Simulation summary

La5Sc4Ag4 in I4/m, tetragonal; r2SCAN; plasma energy: 1.69 eV; root-mean-square Fermi velocity: 1.99 ×10⁵ m/s; electrical resistivity times electron MFP: 37.3 ×10⁻¹⁶ Ω m²; minimum plasma energy ħω_p: 1.64 eV; plasma frequency along the direction where it is highest: 1.71 eV; ρλ along the most favorable axis: 36.8 ×10⁻¹⁶ Ω m²
ThNiSi in I41md; r2SCAN; plasma energy: 3.03 eV; root-mean-square Fermi velocity: 2.99 ×10⁵ m/s; electrical resistivity times electron MFP: 16.8 ×10⁻¹⁶ Ω m²; minimum plasma energy ħω_p: 2.69 eV; plasma frequency along the direction where it is highest: 3.19 eV; ρλ along the most favorable axis: 15.0 ×10⁻¹⁶ Ω m²
YHfB4 in P6/mmm, hexagonal; r2SCAN; plasma energy: 5.42 eV; root-mean-square Fermi velocity: 7.63 ×10⁵ m/s; electrical resistivity times electron MFP: 13.0 ×10⁻¹⁶ Ω m²; minimum plasma energy ħω_p: 5.05 eV; plasma frequency along the direction where it is highest: 5.60 eV; ρλ along the most favorable axis: 12.2 ×10⁻¹⁶ Ω m²
Ag5Ge2O6 in P-31m, trigonal; r2SCAN; plasma energy: 2.35 eV; root-mean-square Fermi velocity: 4.47 ×10⁵ m/s; electrical resistivity times electron MFP: 42.0 ×10⁻¹⁶ Ω m²; minimum plasma energy ħω_p: 1.21 eV; plasma frequency along the direction where it is highest: 3.69 eV; ρλ along the most favorable axis: 17.8 ×10⁻¹⁶ Ω m²
MnZr3Se6 in R-3; r2SCAN; plasma energy: 2.10 eV; root-mean-square Fermi velocity: 3.39 ×10⁵ m/s; electrical resistivity times electron MFP: 40.3 ×10⁻¹⁶ Ω m²; minimum plasma energy ħω_p: 1.05 eV; plasma frequency along the direction where it is highest: 2.46 eV; ρλ along the most favorable axis: 29.7 ×10⁻¹⁶ Ω m²
Sr2Ni3RhGe4 in P-4m2; r2SCAN; plasma energy: 4.33 eV; root-mean-square Fermi velocity: 5.27 ×10⁵ m/s; electrical resistivity times electron MFP: 14.2 ×10⁻¹⁶ Ω m²; minimum plasma energy ħω_p: 3.09 eV; plasma frequency along the direction where it is highest: 4.83 eV; ρλ along the most favorable axis: 11.0 ×10⁻¹⁶ Ω m²
ScZnAl in P6_3/mmc, hexagonal; r2SCAN; plasma energy: 5.08 eV; root-mean-square Fermi velocity: 5.64 ×10⁵ m/s; electrical resistivity times electron MFP: 11.3 ×10⁻¹⁶ Ω m²; minimum plasma energy ħω_p: 4.80 eV; plasma frequency along the direction where it is highest: 5.61 eV; ρλ along the most favorable axis: 9.67 ×10⁻¹⁶ Ω m²
Pt5AlSb in P4/mmm, tetragonal; r2SCAN; plasma energy: 2.53 eV; root-mean-square Fermi velocity: 4.98 ×10⁵ m/s; electrical resistivity times electron MFP: 41.0 ×10⁻¹⁶ Ω m²; minimum plasma energy ħω_p: 2.47 eV; plasma frequency along the direction where it is highest: 2.56 eV; ρλ along the most favorable axis: 37.7 ×10⁻¹⁶ Ω m²
Rb3Na2CuF9 in P-3m1, trigonal; r2SCAN; plasma energy: 0.68 eV; root-mean-square Fermi velocity: 0.56 ×10⁵ m/s; electrical resistivity times electron MFP: 77.4 ×10⁻¹⁶ Ω m²; minimum plasma energy ħω_p: 0.08 eV; plasma frequency along the direction where it is highest: 0.83 eV; ρλ along the most favorable axis: 52.7 ×10⁻¹⁶ Ω m²
ScZn3 in Cmcm, orthorhombic; r2SCAN; plasma energy: 5.08 eV; root-mean-square Fermi velocity: 6.18 ×10⁵ m/s; electrical resistivity times electron MFP: 12.6 ×10⁻¹⁶ Ω m²; minimum plasma energy ħω_p: 4.30 eV; plasma frequency along the direction where it is highest: 5.84 eV; ρλ along the most favorable axis: 9.32 ×10⁻¹⁶ Ω m²
LaFeGa in C2/m, monoclinic; r2SCAN; plasma energy: 2.69 eV; root-mean-square Fermi velocity: 3.49 ×10⁵ m/s; electrical resistivity times electron MFP: 25.7 ×10⁻¹⁶ Ω m²; minimum plasma energy ħω_p: 2.41 eV; plasma frequency along the direction where it is highest: 2.84 eV; ρλ along the most favorable axis: 23.2 ×10⁻¹⁶ Ω m²
Sc2Pd2Bi in P4/mbm, tetragonal; r2SCAN; plasma energy: 4.48 eV; root-mean-square Fermi velocity: 5.25 ×10⁵ m/s; electrical resistivity times electron MFP: 14.3 ×10⁻¹⁶ Ω m²; minimum plasma energy ħω_p: 3.09 eV; plasma frequency along the direction where it is highest: 6.41 eV; ρλ along the most favorable axis: 7.80 ×10⁻¹⁶ Ω m²
Ba2Au3AlGe4 in P-4m2, tetragonal; r2SCAN; plasma energy: 4.13 eV; root-mean-square Fermi velocity: 6.49 ×10⁵ m/s; electrical resistivity times electron MFP: 20.3 ×10⁻¹⁶ Ω m²; minimum plasma energy ħω_p: 2.31 eV; plasma frequency along the direction where it is highest: 4.79 eV; ρλ along the most favorable axis: 15.5 ×10⁻¹⁶ Ω m²
Ti6Fe5Pt in Cmmm, orthorhombic; r2SCAN; plasma energy: 4.37 eV; root-mean-square Fermi velocity: 3.95 ×10⁵ m/s; electrical resistivity times electron MFP: 12.0 ×10⁻¹⁶ Ω m²; minimum plasma energy ħω_p: 4.27 eV; plasma frequency along the direction where it is highest: 4.48 eV; ρλ along the most favorable axis: 11.4 ×10⁻¹⁶ Ω m²
Ta2Ni3Pt2 in C2/m, monoclinic; r2SCAN; plasma energy: 3.49 eV; root-mean-square Fermi velocity: 3.77 ×10⁵ m/s; electrical resistivity times electron MFP: 16.9 ×10⁻¹⁶ Ω m²; minimum plasma energy ħω_p: 2.68 eV; plasma frequency along the direction where it is highest: 3.92 eV; ρλ along the most favorable axis: 12.0 ×10⁻¹⁶ Ω m²
Ti2VCo3 in P4/mmm, tetragonal; r2SCAN; plasma energy: 3.66 eV; root-mean-square Fermi velocity: 3.94 ×10⁵ m/s; electrical resistivity times electron MFP: 15.5 ×10⁻¹⁶ Ω m²; minimum plasma energy ħω_p: 3.44 eV; plasma frequency along the direction where it is highest: 3.77 eV; ρλ along the most favorable axis: 14.6 ×10⁻¹⁶ Ω m²